Calculated properties

At the r2SCAN+rVV10 level, BaSb2Se4 (space group P21/c, monoclinic) shows a VB1–VB2 splitting of 0.00 eV.
At the DFT (r2SCAN) level, Ir3MgLa2P4 (space group P-4m2, tetragonal) shows a volume of 17.7 A^3/atom.
According to DFT (r2SCAN), AlGa6In (space group P4/mmm, tetragonal) has a PDOS(E_F) of indium 5s orbitals per eV per atom of In of 0.10, a PDOS(E_F) of indium 5p orbitals per eV per atom of In of 0.23, a PDOS(E_F) of gallium 4s orbitals per eV per atom of Ga of 0.11, a PDOS(E_F) of gallium 4p orbitals per eV per atom of Ga of 0.25 and a PDOS(E_F) of aluminum 3p orbitals per eV per atom of Al of 0.19.
At the DFT (r2SCAN) level, Tc2PbO3F6 (space group P-3m1, trigonal) shows a magnetisation μ_0M of 0.038 T and a spin polarisation P(E_F) of 1 %.
At the DFT (r2SCAN) level, BiIrTi6 (space group Pm-3, cubic) shows a 3d orbital population per Ti atom (occupied states) of 3.0, an occupied Ti 3d band centre relative to E_F of -1.29 eV, a 5d orbital population per Ir atom (occupied states) of 7.9, an occupied Ir 5d band centre relative to E_F of -2.99 eV, a 6s orbital population per Bi atom (occupied states) of 1.6 and an occupied Bi 6s band centre relative to E_F of -12.29 eV.
According to r2SCAN+rVV10, Sn4MgTe5 (space group R-3m, rhombohedral) has a reflectivity at 450 nm of 67 %, a reflectivity at 550 nm of 64 %, a reflectivity at 633 nm of 68 % and a reflectivity at 650 nm of 68 %.
At the r2SCAN+rVV10 level, RbH2TeCl8 (space group P-1, triclinic) shows an average Bader charge of Rb of 0.90 e, an average Bader charge of H of 0.36 e, an average Bader charge of Te of 2.03 e and an average Bader charge of Cl of -0.46 e.
At the DFT (r2SCAN) level, Ca2Ni3PtSi4 (space group P-4m2) shows a reflectivity at 450 nm of 45 %, a reflectivity at 550 nm of 53 %, a reflectivity at 633 nm of 58 % and a reflectivity at 650 nm of 59 %.
At the r2SCAN+rVV10 level, Ni3Ta2Cs3S8 (space group C2, monoclinic) shows an effective mass of electrons of 9.10 m_0.
According to hybrid DFT (HSE06), Er2HoNa3Te6 (space group C2/m, monoclinic) (remark: 4f levels left out) has a calculated E_gap of 1.81 eV.
At the r2SCAN+U level, Ni2Cd2PbO6 (space group C2/m, monoclinic) shows a DOS effective mass m_d* of the conduction band of 0.26 m_0, an effective density of states at the conduction band edge at 300 K of 3.3e+18 cm⁻³, a spacing of the two lowest conduction bands in the spin channel of the CBM of 2.00 eV, an effective mass of holes of 2.8 m_0, a m_dh* of 11 m_0 and an effective density of states in the valence band at 300 K of 8.6e+20 cm⁻³.
At the r2SCAN shifted to the HSE06 gap level, IrSc3O6 (space group R-3, rhombohedral) shows a direct absorption edge (α = 1 μm⁻¹) of 4.02 eV, a calculated onset–gap separation (E_onset − E_gap) of 0.15 eV, a direct absorption edge (α = 10 μm⁻¹) of 4.22 eV, an α at 589 nm (direct transitions only) of 0.00 per μm and a theoretical maximum power conversion efficiency of a 0.5 μm thick solar cell from direct absorption of 0.0 %.
According to DFT (r2SCAN), Pd2PtCu2 (space group Cmmm) has a volume of 14.0 A^3/atom.
According to r2SCAN+rVV10 shifted to the HSE06 gap, La2Br5Cl (space group Pm, monoclinic) has a refractive index at 589 nm at 31° to the c axis of 2.03, a RI at 589 nm (vibration direction 59° from a) of 2.05 and an index of refraction for b-polarized light (589 nm) of 2.08.
According to DFT (r2SCAN), GaPt2 (space group Pmma, orthorhombic) has a N(E_F) including spin-orbit coupling of 0.19 per eV per atom.
According to DFT (r2SCAN), PbPd2Y2 (space group P4/mbm, tetragonal) has an intraband plasma frequency of 4.27 eV, a root-mean-square Fermi velocity of 5.70 ×10⁵ m/s, a λ × ρ_0 of 16.7 ×10⁻¹⁶ Ω m², a minimum plasma frequency of 3.63 eV, a largest principal plasma frequency of 5.31 eV and a product of bulk resistivity and mean free path (ρ_0λ) along the optimal axis of 12.1 ×10⁻¹⁶ Ω m².
According to DFT (r2SCAN), In3Pd4Hf (space group I4/mmm, tetragonal) has a CIELAB lightness L* of 78, a CIE 1976 a* coordinate of -2, a colour coordinate b* of 8 and a chroma (C*_ab) of 8.
At the DFT (r2SCAN) level, In2Pt2Rh4B (space group I4/mmm, tetragonal) shows a closest Rh–B contact distance of 2.07 angstrom, a closest Pt–B contact distance of 2.08 angstrom and a closest Rh–In contact distance of 2.85 angstrom.
According to r2SCAN+rVV10, C16H8O9Sn3 (space group P-1) has a calculated minimum direct band gap of 2.37 eV and a calculated E_g^SOC of 2.35 eV.
According to DFT (r2SCAN), PdY2SrO5 (space group P4/mbm, tetragonal) has a ⟨V_Bader⟩(Sr) of 17.1 Å3, a ⟨V_Bader⟩(Y) of 11.8 Å3, a ⟨V_Bader⟩(Pd) of 16.2 Å3 and a ⟨V_Bader⟩(O) of 12.8 Å3.
According to DFT (r2SCAN), ZnAg5Sr6 (space group Cmmm, orthorhombic) has a daylight transmittance of a 10 nm film of 46 %, a width of the hyperbolic frequency range of 0.00 eV and a ⟨ε_2^inter⟩ (800–2500 nm) of 7.2.
At the DFT (r2SCAN) level, YSc5 (space group P-62m) shows a volume of 26.3 A^3/atom.
At the r2SCAN shifted to the HSE06 gap + SOC level, PbCa2SrCl8 (space group P2/m, monoclinic) shows a long-wavelength index of refraction of 1.77, an ε_∞ of 3.12, an optical constant n at 589 nm of 1.80, a long-wavelength Δn of 0.032, a Δn(589 nm) of 0.034 and an Abbe number of 28.
According to DFT (r2SCAN), ZnCuNi2Sc4 (space group R-3m, rhombohedral) has a wavelength of the dip in R(λ) of 610 nm and a reflectance at the dip of 32 %.